AlBe in #187; DFT (LDA); density of states within about 0.2 eV of the Fermi level 0.394 states/eV per atom; mean Fermi velocity 11.32 10⁵ m/s